Calculated properties

DFT (r2SCAN) predicts that intermetallic Ti₃Nb₂Co₂ (space group C2/m) has a mean spins by Hirshfeld partitioning (Co) of 0.50 μB.